DFT results

Task: estimate the PBEsol on HSE06 geometries result for the vacancy-niobium pair (V(O)–Nb(Hf)) in monoclinic hafnium oxide (charge +2, spin 1/2, on the O site with 3 Hf at a mean 2.08 Å, about C1 symmetry, nucleus: Hf with 7 O at 2.04 to 2.27 Å, 3.42 Å from the atom with the most spin).
Answer: site spin magnetisation (Voronoi-cell integration) 0.004 electrons

Task: estimate the HSE06 on r2SCAN geometries result for an O atom (bonded to 1 In, 1 Ga and 2 Zn; 3.03 Å from the defect) at an O vacancy holding two H (charge 0; as two H on metals; the missing O was bonded to 4 Zn; nearest metals Zn at 1.9 Å, Zn at 1.9 Å, Zn at 1.9 Å, Zn at 2.2 Å and Ga at 3.5 Å) in amorphous mixed oxide of indium, gallium and zinc in the atomic proportions 5:1:6 (remark: such values missed their lab check; a learned potential made the glass).
Answer: ¹⁷O quadrupole coupling C_Q (eQV_zz/h) 2.14 MHz